Calculated properties

Al$_{7}$InN$_{8}$ in Cm, Sr incorporated on the In sublattice, atomically ordered alloy by HSE06 (remark: a charge may not be stable; a further charge may be stable; not checked against measurements) → highest stable charge 1 e
reaction CH$_{3}$C(O)OOH + GeF(OH)(SiH$_{3}$)$_{2}$ → CH$_{3}$COOH + GeF(OH)(SiH$_{3}$)(OSiH$_{3}$) in aqueous solution, 1 M undissociated species in pure water, implicit solvent only by LC-ωPBE-D3(BJ)/SMD//B3LYP-D4 (remark: checked against only a few measurements) → Gibbs energy of reaction at 25 °C -453.3 kJ/mol
OH-terminated α-cristobalite SiO$_{2}$(101) with 4.9 single Si-OH groups per nm², band of the rock of CH3 bonded to Si (mixed with the antisymmetric Si-C stretch of CH3 bonded to Si; the 2nd highest in wavenumber of 3 such; 2 modes per cell) at the reacting site before the step O-SiMe3* + AlMe3 → O-AlMe2* + SiMe4 (earlier: SiMe3(NMe2) binds at O-H and loses NMe2 as HNMe2), simulation cell of 1.6 nm² by rev-vdW-DF2 (remark: such values missed their lab check in r2SCAN+rVV10) → harmonic wavenumber (intensity-weighted mean) 748 cm-1
loss of H⁺ and H$_{2}$O from [Ga(CH$_{3}$N$_{5}$)$_{2}$(OH)$_{2}$(H$_{2}$O)$_{2}$]⁺ to give [Ga(CH$_{2}$N$_{5}$)(CH$_{3}$N$_{5}$)(OH)$_{2}$(H$_{2}$O)] in water, ligand, in any protonation state: 5-aminotetrazolate by r²SCAN-D4/SMD//B3LYP-D4 with no outer waters and a literature proton hydration energy (remark: the same calculation in ωB97M-V/SMD missed its lab check; the method's mean absolute error on like measurements is 4.0 log units) → pKa at 25 °C 3.7
alpha-alumina in R-3c, Ga incorporated on the Al sublattice complexed with Zr incorporated on the Al sublattice, charge 0, spin 1/2, about C1 symmetry, nucleus: O with 2 Al at 1.82 to 1.86 Å, 1 Ga at 2.07 Å and 1 Zr at 2.19 Å, 2.19 Å from the atom with the most spin by HSE06 (remark: this charge is never the stable one) → isotropic ¹⁷O hyperfine coupling a -7.45 MHz, axial ¹⁷O hyperfine coupling b (A∥ = a + 2b) -3.71 MHz, quadrupole coupling eQVzz/h of ¹⁷O 2.91 MHz, field-gradient asymmetry η 0.82, net spin on the atom (in its Voronoi cell) 0.042 electrons, net s spin on the atom (in its PAW sphere) 0.001 electrons
gaseous GeCl3(NiPr2), name: trichloro(diisopropylamino)germane by r²SCAN-D4//ωB97X-D3(BJ) (remark: not checked against measurements; the ion is at best metastable) → adiabatic ionization energy 7.82 eV
wurtzite GaN in P63mc, Li on Ga's site next to interstitial H, charge -1, atom: Ga with 4 N at 1.91 to 1.97 Å and 1 Li at 2.66 Å, 2.7 Å from the defect by r2SCAN → Bader charge of Ga (ground state) 1.59 e, change in the Bader charge of Ga (from the perfect crystal) -0.02 e
Ga-Zn-O in the amorphous phase (Ga:Zn at. ratio 5:1), Ga atom (bonded to 4 O; 2.98 Å from the defect) at an O vacancy (charge 0; the missing O was bonded to 3 Ga; nearest metals Ga at 1.3 Å, Ga at 1.4 Å, Ga at 3.0 Å, Ga at 3.2 Å and Ga at 3.5 Å) by LAK on r²SCAN geometries (remark: such values missed their lab check; a learned potential made the glass; includes a lasting rearrangement of the glass) → quadrupole coupling C_Q of ⁷¹Ga 15.9 MHz
an adlayer of CH3C on Rh(100), 1.16 nm² cell by r²SCAN+rVV10//rev-vdW-DF2 → mean formation energy per adsorbate (10.3 per nm², against CH4(g) and H2(g)) 1.57 eV
hydroxylated (-111) surface of monoclinic ZrO$_{2}$ with 4.5 bridging OH groups per nm², Mo atom (bonded to O and 4 Cl, and to 2 O of the surface) of intact adsorbed MoOCl4, 0.75 nm⁻² coverage by PBEsol ΔSCF on r²SCAN+rVV10 geometries (remark: its lab check passed, but had no case like this; its calibration, in a metal, may not carry over; a bond of the surface opens; less sure, as electrons probably drifted into a level that the hole pulls down; functionals disagree widely; less sure for a transition metal in a compound) → core-level Mo 3d5/2 binding energy (from the vacuum level of the adsorbate-free surface, calibrated to one measured line) 237.01 eV
HCOOH* → CHOH* + O* on EtCp-precovered Ir(111) (1.9 EtCp/nm²), A = 1.61 nm² by r²SCAN+rVV10//rev-vdW-DF2 (remark: the same calculation in rev-vdW-DF2 missed its lab check on clean surfaces' barriers; any barrier to entering the layer is left out) → energy of the transition state relative to the gas-phase reactant -0.04 eV
Si dangling bond back-bonded to three Si atoms, plus added SH, near the Si$_{2}$N$_{2}$O/Si(001) interface, 1.0 Å on the silicon side of interface no. 2 by HISS (remark: one site in one model; shallow levels aren't counted; a lower structure may be missing; its depth differs with its charge) → stable charge across the gap of Si 0.00 e
reaction of [In(C$_{3}$H$_{4}$N$_{2}$)$_{2}$(H$_{2}$O)$_{4}$]³⁺ with C$_{3}$H$_{4}$N$_{2}$ in water to yield [In(C$_{3}$H$_{4}$N$_{2}$)$_{3}$(H$_{2}$O)$_{3}$]³⁺ and H$_{2}$O, ligand, in any protonation state: imidazole by r²SCAN-D4/SMD//B3LYP-D4 with no outer waters (remark: the same calculation in ωB97M-V/SMD missed its lab check; the method's mean absolute error on like measurements is 10.1 log units) → log10 of the binding constant at 25 °C 4.9
NH$_{3}$-facilitated splitting of the Si–N linkage of Si(NHSiH$_{3}$)F$_{2}$-NHSiH$_{3}$ (a molecular model of silicon nitride) by water in aqueous media, 3 added explicit waters, c(etchant) = 1 mol/L, along the associative path by r²SCAN-D4/SMD//B3LYP-D4 (remark: this method missed its lab check; the change with temperature is unreliable; ωB97M-V's Si-N barriers are far below those from measured etch rates) → log10 of the Eyring rate per bond in s⁻¹ (80 °C, 1 mol/L of etchant) 6.2
Si–O bond cleavage in Si(OSiH$_{3}$)(OH)$_{2}$-OH (SiO$_{2}$ cluster model) by two HF molecules in aqueous solution, reactants plus 3 explicit H2O, preformed etchant complex conc. 1 M, associative mechanism, alt. to lowest path found by r²SCAN-D4/SMD//B3LYP-D4 (remark: this method missed its lab check) → Gibbs energy barrier at 25 °C (largest rise from the reactants or any minimum reached first) 59.4 kJ/mol
reaction Si2Cl6* → 2 SiCl3* on Ni/Si-terminated NiSi(111) precovered with 5.2 Cl per nm², A = 1.16 nm² by optB88-vdW//rev-vdW-DF2 (remark: the same calculation in rev-vdW-DF2 missed its lab check on clean surfaces' barriers; the search may have missed a lower arrangement of the layer; only an estimate, as no saddle converged; the clean surface's value is doubtful) → energy of the transition state less that on the clean surface, both relative to the gas 1.94 eV
AlN in P63mc, Co on Al's site at the threading edge (a-type) dislocation, Burgers vector 1/3⟨11-20⟩, line along [0001], glide plane (1-100), core structure: 4 ring, one defect per 10.0 Å of line by r2SCAN → distance from Co to its nearest atom (in the bulk, charge -1) 2.01 Å, Löwdin charge of Co (in the bulk, charge -1) 1.23 e, Hirshfeld moment of Co (in the bulk, charge -1) 2.48 μB
gaseous La(NEtMe)2(OH), name: bis(ethylmethylamido)(hydroxo)lanthanum by binary-encounter-Bethe (BEB) theory on Hartree-Fock orbitals with an ωB97M-V threshold (remark: not checked against measurements) → peak total electron-impact ionization cross section 28.4 Å², electron energy at the peak of the ionization cross section 76 eV
HZO in Pc, F incorporated on the O sublattice complexed with interstitial H, O position, neighbour shell 1 Hf + 2 Zr averaging 2.11 Å, spin moment 0 μB at q = 0, 1 μB at q = -1 by DD-r²SCAN (remark: one charge is never the lowest (negative U)) → mass-weighted displacement ΔQ between the charge states (0/-1) 2.89 amu^½ Å, largest displacement of an atom between the charge states (0/-1) 0.23 Å
Mo thermal ALD on Mo(111) (precursor: Mo(C5H5)2H2, reactant: H$_{2}$), doses: 10 Pa for 2 s then 100 Pa for 10 s, with 5 s purges by a mean-field microkinetic model on optB88-vdW//rev-vdW-DF2 (worse than guessing on published processes) (remark: this model missed its lab check; the precursor already loosens a ligand as it lands; the model has no sink for the precursor's carbon, so any that stays limits growth; no growth of Mo, with solid C favoured; that may be false, as this functional puts deposition too far uphill) → net Mo growth per cycle (100 °C) 0.00 atoms/nm², net Mo growth per cycle (200 °C) 0.00 atoms/nm², net Mo growth per cycle (300 °C) 0.00 atoms/nm², net Mo growth per cycle (400 °C) 0.00 atoms/nm²
ligand-exchange reaction (cod)PtH(CH$_{3}$) + AlH$_{3}$ → (cod)PtH$_{2}$ + AlH$_{2}$(CH$_{3}$) in the gas phase, cod: 1,5-cyclooctadiene by ωB97X-D3(BJ) → reaction entropy at 298 K and 1 bar 22.7 J/(mol K), zero-point contribution to the reaction enthalpy 1.7 kJ/mol
XeF$_{2}$ adsorbed on the clean InP(110) surface, non-dissociative adsorption, θ = 0.68 nm⁻² by r²SCAN+rVV10 (remark: at best metastable, as a reacted form is lower in r2SCAN+rVV10) → largest change in Xe-F bond length on adsorption 0.100 Å
niobium nitride in P-6m2, chlorine trapped by the niobium vacancy, chlorine with 6 N and 8 Nb in its coordination shell by r2SCAN (remark: not checked against measurements; the small cell strains the interstitial, raising its energy) → binding energy of interstitial Cl to the vacancy (positive if they attract, without zero-point energy) 4.87 eV, binding energy of interstitial Cl to the vacancy (positive if they attract, with zero-point energy) 4.90 eV
zinc telluride in F-43m, Cl_Te at the Zn core of the 30° Shockley partial dislocation, Burgers vector 1/6⟨112⟩, line along ⟨110⟩, glide plane (111), core structure: glide set, unreconstructed, one defect per 17.3 Å of line by HSE06 on r²SCAN geometries (remark: not checked against measurements) → most stable charge state (at the core, Fermi level at mid-gap) -1 e, most stable charge state (in the bulk, Fermi level at mid-gap) 1 e, transition level above the bulk valence band (+1/-1, in the bulk) 1.79 eV